DFT results

* hexagonal NiCa6As2 (space group P-62m, No. 189), (10-10) slab, 20.4 Å film: DFT-HSE06 (remark: doubtful: it includes the strain energy of another functional's geometry) surface formation energy 0.4 J/m²
* trigonal Mg2SrH6 (space group P-31m, No. 162): DFT-HSE06 lattice constant a 5.132 Å, length of lattice vector c 5.133 Å, density 2.018 g/cc, mean nearest-neighbour (NN) spacing 1.998 Å, minimum distance between any two atoms 1.944 Å
* hexagonal GaNiLa (space group P6_3/mmc, No. 194), V_{Ga}⁰, 24-atom cell, from the pure elements: DFT-HSE06 (remark: doubtful: it includes the strain energy of another functional's geometry) defect formation enthalpy ΔH_f 1.6 eV
* LiBiO3 (space group R3c), W substituting for Bi, 1 in 8: DFT-r2SCAN lattice constant a 5.298 Å, length of lattice vector c 14.27 Å, ⟨d⟩ from the doped site to its 6 NNs 1.947 Å, volume change per atom -0.279 %